Computed values

crystal & space group & system & method & remark & result \\
\hline
Pd$_{4}$W(001) slab & I4/m & 3.8 Å thin film & r2SCAN+SOC & - & theoretical E$_{g}$ 0.0 eV \\
Y2Ge3 & Immm & (001) surface, 12.5 Å film & DFT-HSE06 & doubtful: it includes the strain energy of another functional's geometry & specific surface energy 1.8 J/m^2 \\